DFT results

formula & case & functional & remark & result \\
\hline
free-standing HfO2 slab (parent phase: polar orthorhombic Pca21, orientation: (101), cation layers: 8) & polar axis along c, under -1.5% biaxial strain, 1 OH⁻ adsorbed on the positive surface and 1 H⁺ on the negative surface per 35 Å² cell & r2SCAN+rVV10 & not checked against measurements; the bare film is only metastable & formation energy per pair of surface charges from the clean film and H2O (negative when energetically favoured) -4.053 eV \\
free-standing ZrO2 slab (parent phase: polar orthorhombic Pca21, orientation: (101), cation layers: 8) & polarization along c, 1 F⁻ adsorbed on the positive surface and 1 O replaced by F on the negative surface per 37 Å² cell & LDA on r2SCAN+rVV10 geometries & not checked against measurements; the bare film is only metastable & energy change relative to the clean slab per surface charge pair added, with HF uptake and H2O release (negative if favourable) -4.028 eV \\
free-standing (101) slab of tetragonal (P42/nmc) Hf0.5Zr0.5O2 with 5 cation layers & indexed with a = 3.6 Å, b = 3.6 Å, c = 5.2 Å, alternating Hf/Zr layers, coverage of 5 H2O per 45 Å² surface cell on each side & r2SCAN on r2SCAN+rVV10 geometries & the same calculation in r2SCAN+rVV10 missed its lab check; the bare film is only metastable; it may have no barrier to the lower form; only metastable & E_ads per H2O on the clean slab (negative if exothermic) -1.034 eV \\
10-cation-layer free-standing (110) slab of NaCl-type GaN (Fm-3m) & 2×2 slab, coverage of 3 H2O per 50 Å² on each face & one-shot HSE06 on r2SCAN+rVV10 orbitals and geometries & the same calculation in r2SCAN+rVV10 missed its lab check; the film's outer layers changed phase; the bare film is only metastable & E_ads per H2O on the clean slab (negative if exothermic) -3.672 eV \\